Calculations on an O atom (neighbours Ga at 1.91 Å (which has 4 O), In at 2.18 Å (5 O), In at 2.22 Å (6 O), In at 2.23 Å (6 O)) in low-density amorphous structure of InGaZnO4 at 5.24 grams per cubic centimetre (quenched sample no. 8, free of defects, convolved with a 1 eV broadening function, energies calibrated on the observed peak of ZnO) with r2SCAN with a full core hole (remark: not checked against measurements; a learned potential made the glass) yield a peak absorption cross section at the oxygen K edge (1st peak out of 2) of 1.00 Mb and a peak absorption cross section at the oxygen K edge (2nd peak out of 2) of 0.91 Mb.